BaHfAs2O8 (P-3), Bi substituting for As, 1 in 6
functional: DFT-HSE06
calculated energy gap between occupied and unoccupied states: 3.573 eV

GaAl7Co2Rh2Ir4 (Cm, monoclinic), intermediate defect pair
functional: PET-OMAD-S (machine-learned potential)
remark: doubtful: the cell, or its vacuum, may be too small for this result
energy change ΔE on forming the pair from isolated defects: 0.023 eV

cubic perovskite TlMnCl3 (Pm-3m), neutral Li interstitial, 30-atom cell, from the pure elements
functional: DFT (LDA)
remark: doubtful: it includes the strain energy of another functional's geometry
ΔEf: -0.3 eV

rhombohedral Al4C3 (R-3m)
functional: DD-RSH-CAM
calculated largest eigenvalue gap in the neighborhood of the Fermi level: 2.312 eV
calculated energy gap between occupied and unoccupied states: 2.312 eV
expt.: band gap 2.0 eV (approximate value)

GaAlIr2O8 (Imm2, orthorhombic)
functional: DFT-r2SCAN
average distance from Al to its 6 nearest neighbors: 1.902 Å

In6P3As2Sb (P1), neutral P-on-As antisite (site 1 of 2), 36-atom cell
functional: DFT-r2SCAN
calculated largest eigenvalue gap in the neighborhood of the Fermi level: 0.395 eV
calculated energy gap between occupied and unoccupied states: 0.395 eV

HfTiS3Se (Cm), N substituting for S (site 6 of 6), 1 in 18
functional: HSE06+D3(BJ)
remark: doubtful: it includes the strain energy of another functional's geometry
substitutional energy: 1.7 eV

InAl7Hg2Sb8Te2 (Pm, monoclinic)
functional: DFT-HSE06
calculated band gap: 1.4 eV